{"compound": "Hf3TaS3Se5", "space_group": "Pm", "system": "sheet, 2 layers", "method": "PBE+D3(BJ)", "cleaving energy [J m⁻²]": 0.47}
{"compound": "Hg2PI", "space_group": "R3m, no. 160", "system": "sheet, 3 layers", "method": "PBE+D3(BJ)", "cleaving energy [J m⁻²]": 0.31}